Simulation summary

According to r2SCAN, an O vacancy near the interface of Al2O3 on As-terminated GaAs(001) (2.5 Å into the amorphous Al2O3 from interface 1, the upper As-terminated (001) face of GaAs against Al2O3, at a site bonded to 3 Al) (remark: one site in one model; one charge is only metastable; the same calculation in HSE06 missed its lab check) has a +1/0 CTL relative to the GaAs VBM of -0.82 eV. At the HISS level, an As vacancy near the interface of pseudomorphic Al0.25Ga0.75As on GaAs(001) (0.7 Å into the GaAs from interface 1, at a site bonded to 4 Ga) (remark: one site in one model; a metastable level in HSE06; the same calculation in HSE06 missed its lab check) shows a +3/+2 CTL relative to the GaAs VBM of 0.26 eV, a +2/+1 CTL relative to the GaAs VBM of 0.06 eV, a +1/0 CTL relative to the GaAs VBM of 1.00 eV and a 0/-1 CTL relative to the GaAs VBM of 0.92 eV.